First-principles data

Calculations on an O atom (bonded to 1 In, 1 Ga and 1 Zn; 3.47 Å from the defect) at an O vacancy (charge 0; the missing O was bonded to 1 In, 1 Ga and 1 Zn; nearest metals Ga at 1.5 Å, In at 1.9 Å, Zn at 2.2 Å, Ga at 3.3 Å and Ga at 3.4 Å) in low-density amorphous structure of InGaZnO4 at 4.75 grams per cubic centimetre with DFT-r2SCAN (remark: not checked against measurements; a learned potential made the glass; with the core hole its sign may differ) yield an O 1s binding energy shift without final-state effects, relative to the O average in the defect-free film of 0.13 eV and an O 1s BE shift (initial state only, same atom, defective minus pristine) of -0.02 eV.